First-principles data

| compound | symmetry | case | method | theoretical band gap [eV] | measured |
|---|---|---|---|---|---|
| MnNbCo4 | F-43m | (1,1) superlattice | PBEsol | 0.00 | - |
| rutile VO2 | P4_2/mnm | - | WC | 0.00 | VO2 (phase not stated): band gap 0.6 eV (approximate value) |
| LaAg2Al2 | I4/mmm | - | HSE06 | 0.00 | - |
| Li2MnCl4 | Cmmm | - | HISS | 5.73 | - |
| GeSe2 | P2_1/c | - | HSE12s | 2.49 | GeSe2 (amorphous): optical gap 2.1 eV (298 K) |
| Y4PTeSe2 | P2/m | - | BEEF-vdW | 0.00 | - |
| TaTiSi | P4/mbm | (1,1) superlattice | optB88-vdW | 0.00 | - |
| RbZnAs | P6_3/mmc | - | HSEsol | 1.01 | - |
| Rb2TeSeS4 | P1 | - | HSEsol | 2.07 | - |
| Hf4ZnSn | P4/mmm | (1,1) superlattice | HSEsol | 0.00 | - |
| CsRb3Pt2Bi2Sb2 | Amm2 | 1 + 1 superlattice | PBE0 | 1.66 | - |
| Rb2AgAuC4 | Pmmm | 1 + 1 superlattice | evGW0@r²SCAN | 4.09 | - |